Electrons as charge carriers in Al(TeO3)F (space group P2_1/c) was studied in r²SCAN + SOC, where its highest power factor over relaxation time (300 K) equals 13 ×10¹⁰ W/(m K² s), its highest power factor over relaxation time (600 K) equals 24 ×10¹⁰ W/(m K² s) and its highest power factor over relaxation time (900 K) equals 31 ×10¹⁰ W/(m K² s).